Simulation summary

We ran harmonic transition-state theory on optB88-vdW//rev-vdW-DF2 on CO₂ dissociation to CO + O on Ru(0001) with 9.8 preadsorbed CO per nm² (simulation cell of 1.02 nm² in the surface plane) (remark: the same calculation in rev-vdW-DF2 missed its lab check on clean surfaces' barriers; the barrier may be too high, as the path starts above the reactants' lowest state) and found that its log₁₀ of the forward rate constant kf (s⁻¹) at 200 °C is 3.6, its log₁₀ of the forward rate constant kf (s⁻¹) at 300 °C is 4.9, its log₁₀ of the forward rate constant kf (s⁻¹) at 400 °C is 5.9 and its log10 of the reverse rate coefficient in s⁻¹ per surface site at 300 °C, for unit coverages of the reacting species is 0.8.
When Ti(HI)(NH)I₃* dissociation into Ti(NH)I₃* and HI* on the N/Ti-terminated TiN(100) surface is calculated with harmonic transition-state theory on optB88-vdW//rev-vdW-DF2 (remark: the same calculation in rev-vdW-DF2 missed its lab check on barriers; the barrier may be far too high, as the path may not begin at the reactant's lowest pose; only an estimate, as no saddle converged), the log₁₀ of the forward rate constant kf (s⁻¹) at 200 °C is 3.3, the log₁₀ of the forward rate constant kf (s⁻¹) at 300 °C is 4.8, the log₁₀ of the forward rate constant kf (s⁻¹) at 400 °C is 5.8 and the log10 of the reverse rate coefficient in s⁻¹ per surface site at 300 °C, for unit coverages of the reacting species is 3.5.
When the reaction Rh(acac)(cod)* + O* → Rh(cyclo[CH2CH2CHCHCH2CHCHCH])(acac)* + OH* on Rh(211) (acac: acetylacetonate, cod: 1,5-cyclooctadiene) is calculated with harmonic transition-state theory on rev-vdW-DF2 (remark: this method missed its lab check on barriers; further bonds break past the saddle), the log10 of the forward rate constant in s⁻¹ at 200 °C, per site at unit coverages is 1.0, the log10 of the forward rate constant in s⁻¹ at 300 °C, per site at unit coverages is 3.1, the log10 of the forward rate constant in s⁻¹ at 400 °C, per site at unit coverages is 4.6 and the log10 of the reverse rate coefficient in s⁻¹ per surface site at 300 °C, for unit coverages of the reacting species is -11.3.
When the reaction MoCl5* + Al* → MoCl4* + AlCl* on Mo(110) is calculated with harmonic transition-state theory on optB88-vdW//rev-vdW-DF2 (remark: the same calculation in rev-vdW-DF2 missed its lab check on barriers; close to its periodic image, so may depend on the cell's size; only an estimate, as no saddle converged; further bonds break past the saddle), the log10 of the forward rate constant in s⁻¹ at 200 °C, per site at unit coverages is 8.9, the log10 of the forward rate constant in s⁻¹ at 300 °C, per site at unit coverages is 9.6, the log10 of the forward rate constant in s⁻¹ at 400 °C, per site at unit coverages is 10.0 and the log10 of the reverse rate coefficient in s⁻¹ per surface site at 300 °C, for unit coverages of the reacting species is -1.0.
We ran harmonic transition-state theory on optB88-vdW//rev-vdW-DF2 on CH₃C(CH₂)CH₃(a) → CH₃C(CH₂)CH₂(a) + H(a) on Al₃Sc(111)-Al/Sc (remark: the same calculation in rev-vdW-DF2 missed its lab check on barriers) and found that its log₁₀ of the forward rate constant kf (s⁻¹) at 200 °C is 7.1, its log₁₀ of the forward rate constant kf (s⁻¹) at 300 °C is 7.9, its log₁₀ of the forward rate constant kf (s⁻¹) at 400 °C is 8.4, its log10 of the reverse rate coefficient in s⁻¹ per surface site at 300 °C, for unit coverages of the reacting species is 6.4 and its log10 of the reaction probability per gas-surface collision at 300 °C is -2.5.
We ran harmonic transition-state theory on r²SCAN+rVV10//rev-vdW-DF2 on cleavage of iodine from surface-bound SiI₄, with SiI₃ and I both staying adsorbed, on TaSi₂(101̄2) terminated by silicon (remark: the same calculation in rev-vdW-DF2 missed its lab check on barriers; it probably has a faster way to split) and found that its log₁₀ of the forward rate constant kf (s⁻¹) at 200 °C is 11.5, its log₁₀ of the forward rate constant kf (s⁻¹) at 300 °C is 11.7, its log₁₀ of the forward rate constant kf (s⁻¹) at 400 °C is 11.8 and its log10 of the reaction probability per gas-surface collision at 300 °C is 0.0.
When the reaction SiHCH3* → CH3* + SiH* on Si-terminated C54-TiSi2(111) is calculated with harmonic transition-state theory on optB88-vdW//rev-vdW-DF2 (remark: the same calculation in rev-vdW-DF2 missed its lab check on barriers), the log₁₀ of the forward rate constant kf (s⁻¹) at 200 °C is -3.1, the log₁₀ of the forward rate constant kf (s⁻¹) at 300 °C is -0.5, the log₁₀ of the forward rate constant kf (s⁻¹) at 400 °C is 1.3 and the log10 of the reverse rate coefficient in s⁻¹ per surface site at 300 °C, for unit coverages of the reacting species is 3.8.
When the reaction IrCp(CO)2* → IrCp(CO)* + CO* on Ir(111) is calculated with harmonic transition-state theory on rev-vdW-DF2 (remark: this method missed its lab check on barriers), the log₁₀ of the forward rate constant kf (s⁻¹) at 200 °C is 9.5, the log₁₀ of the forward rate constant kf (s⁻¹) at 300 °C is 10.2, the log₁₀ of the forward rate constant kf (s⁻¹) at 400 °C is 10.7, the log10 of the reverse rate coefficient in s⁻¹ per surface site at 300 °C, for unit coverages of the reacting species is 6.0 and the log10 of the reaction probability per gas-surface collision at 300 °C is 0.0.
We ran harmonic transition-state theory on RPBE//rev-vdW-DF2 on the reaction Co(CH₂CHCH₂)* + H* → Co* + CH₃CHCH₂* on Al/Co-terminated CoAl(110) (remark: the program warned about an electronic state; may include the slab's own magnetism) and found that its log10 of the forward rate constant in s⁻¹ at 200 °C, per site at unit coverages is -4.8, its log10 of the forward rate constant in s⁻¹ at 300 °C, per site at unit coverages is -1.8 and its log10 of the forward rate constant in s⁻¹ at 400 °C, per site at unit coverages is 0.3.
When dissociation of adsorbed WOI₄ into WI₄* and O* on Si-terminated t-WSi₂(112) (tetragonal) is calculated with harmonic transition-state theory on RPBE//rev-vdW-DF2 (remark: the surface itself rearranges; only an estimate, as no saddle converged), the log₁₀ of the forward rate constant kf (s⁻¹) at 200 °C is 0.7, the log₁₀ of the forward rate constant kf (s⁻¹) at 300 °C is 2.7, the log₁₀ of the forward rate constant kf (s⁻¹) at 400 °C is 4.2, the log10 of the reverse rate coefficient in s⁻¹ per surface site at 300 °C, for unit coverages of the reacting species is 3.3 and the log10 of the reaction probability per gas-surface collision at 300 °C is -0.2.
When the elementary step *MoF₄ → *MoF₃ + *F on tetragonal-phase MoSi₂(110) with mixed Mo/Si termination is calculated with harmonic transition-state theory on rev-vdW-DF2 (remark: this method missed its lab check on barriers), the log₁₀ of the forward rate constant kf (s⁻¹) at 200 °C is 3.8, the log₁₀ of the forward rate constant kf (s⁻¹) at 300 °C is 5.4, the log₁₀ of the forward rate constant kf (s⁻¹) at 400 °C is 6.5 and the log10 of the reverse rate coefficient in s⁻¹ per surface site at 300 °C, for unit coverages of the reacting species is 5.9.
When the TaN(101̄1) surface reaction Ta(NH₂)* → Ta(NH)* + H* (ε phase, N-terminated slab) is calculated with harmonic transition-state theory on optB88-vdW//rev-vdW-DF2 (remark: the same calculation in rev-vdW-DF2 missed its lab check on barriers), the log₁₀ of the forward rate constant kf (s⁻¹) at 200 °C is 4.7, the log₁₀ of the forward rate constant kf (s⁻¹) at 300 °C is 6.2, the log₁₀ of the forward rate constant kf (s⁻¹) at 400 °C is 7.3 and the log10 of the reverse rate coefficient in s⁻¹ per surface site at 300 °C, for unit coverages of the reacting species is -3.9.